Calculated properties

## rhombohedral lutetium carbodiimide (R32, No. 155)
r²SCAN+rVV10 results
modulus of rigidity (G): 28 GPa
tensile modulus: 76 GPa

## hexagonal Sc3Ni2Zn3 (P-62m, No. 189)
r2SCAN results
modulus of rigidity (G): 33 GPa
tensile modulus: 88 GPa

## hexagonal YNi3ZnAl (P-62m, No. 189)
r2SCAN results
modulus of rigidity (G): 66 GPa
tensile modulus: 169 GPa

## TaMo8 (I4/mmm)
r2SCAN results
modulus of rigidity (G): 127 GPa
tensile modulus: 328 GPa

## monoclinic Sr3Ta2O8 (C2/c, No. 15)
r2SCAN results
modulus of rigidity (G): 39 GPa
tensile modulus: 103 GPa

## tetragonal Ba3In2O6 (I4/mmm, No. 139)
r2SCAN results
modulus of rigidity (G): 42 GPa
tensile modulus: 110 GPa

## rhombohedral ZrSnO3 (R-3, No. 148)
r²SCAN+rVV10 results
modulus of rigidity (G): 24 GPa
tensile modulus: 60 GPa

## orthorhombic Sc3TiN4 (Cmmm, No. 65)
r2SCAN results
modulus of rigidity (G): 183 GPa
tensile modulus: 436 GPa

## tetragonal SrY2O2 (I4/mmm, No. 139)
PBEsol results
modulus of rigidity (G): 21 GPa
tensile modulus: 54 GPa

## Mg2ScSbO6 (R3)
r2SCAN results
modulus of rigidity (G): 99 GPa
tensile modulus: 248 GPa

## monoclinic CaThNb2O8 (C2, No. 5)
r2SCAN results
modulus of rigidity (G): 53 GPa
tensile modulus: 139 GPa

## ZnAu2O4 (I41/amd)
r²SCAN+U results
modulus of rigidity (G): 29 GPa
tensile modulus: 78 GPa

## trigonal Fe7Ni2 (P-3m1, No. 164)
r2SCAN results
modulus of rigidity (G): 89 GPa
tensile modulus: 229 GPa

## monoclinic Pr2NiMnO6 (P2_1/c, No. 14)
r²SCAN+U results
modulus of rigidity (G): 84 GPa
tensile modulus: 217 GPa

## Zr2Al3 (Fdd2)
r2SCAN results
modulus of rigidity (G): 76 GPa
tensile modulus: 187 GPa

## cubic PdAsSe (P2_13, No. 198)
r2SCAN results
modulus of rigidity (G): 40 GPa
tensile modulus: 105 GPa

## Co7Ir (Fm-3m)
r2SCAN results
modulus of rigidity (G): 106 GPa
tensile modulus: 273 GPa

## alpha-zinc pyrovanadate
r2SCAN results
modulus of rigidity (G): 32 GPa
tensile modulus: 81 GPa

## monoclinic Ho2C2Te (C2/m, No. 12)
r2SCAN results
modulus of rigidity (G): 42 GPa
tensile modulus: 108 GPa

## rhombohedral Fe2Be3B (R-3m, No. 166)
r2SCAN results
modulus of rigidity (G): 187 GPa
tensile modulus: 420 GPa

## orthorhombic Hf3AlC (Cmcm, No. 63)
r2SCAN results
modulus of rigidity (G): 110 GPa
tensile modulus: 266 GPa

## tetragonal CeAu2Al2 (P4/nmm, No. 129)
r2SCAN results
modulus of rigidity (G): 41 GPa
tensile modulus: 108 GPa

## SrCaW2O8 (I-4)
r2SCAN results
modulus of rigidity (G): 36 GPa
tensile modulus: 94 GPa

## tetragonal SrZnSbF (P4/nmm, No. 129)
r2SCAN results
modulus of rigidity (G): 18 GPa
tensile modulus: 49 GPa